Calculated properties

(101) face of α-cristobalite (SiO2) bearing 4.9 single silanols (≡Si–OH) per square nanometre, reaction O-Ti(OtBu)3* + H2O → O-Ti(OH)(OtBu)2* + tBuOH (co-reactant's ligand exchange; following O-H* + Ti(OtBu)4 → O-Ti(OtBu)3* + tBuOH; the grafted Ti is bonded to one O of the surface), simulation box cross-sectional area: 1.63 nm2 by r2SCAN+rVV10 -> zero-point correction to the activation barrier (from the adsorbed state) -0.06 eV, zero-point correction to the transition-state energy (relative to the separated reactants) 0.04 eV, zero-point correction to the adsorption energy before reaction 0.10 eV, zero-point correction to the reaction energy (from the separated reactants to the separated products) 0.10 eV
orthorhombic HfO2 (space group Pca2_1), substitutional C impurity at the O site complexed with a missing O atom, charge +3, spin 1/2, on the O site with 3 Hf at a mean 2.10 Å and the O site with 4 Hf at a mean 2.18 Å, about C1 symmetry, nucleus: Hf with 5 O at 2.05 to 2.13 Å and 1 C at 2.20 Å, 2.2 Å from the atom with the most spin by DD-PBE0 on HSE06 geometries (remark: the electron may be partly the host's own; the isotropic part lacks core polarization) -> isotropic ¹⁷⁷Hf hyperfine coupling a 53.6 MHz, axial ¹⁷⁷Hf hyperfine coupling b (A∥ = a + 2b) 7.02 MHz